ωB97X-D3(BJ) gives the product complex of the gas-phase ligand exchange Ir(acac)3 + AlH3 → IrH(acac)2 + AlH2(acac) (singlet; acac: acetylacetonate) a MBO(O–Al) for the additional bond between reactants 1 and 2 of 0.38 and a total Hirshfeld charge of the reactant 1 fragment of 0.04 e.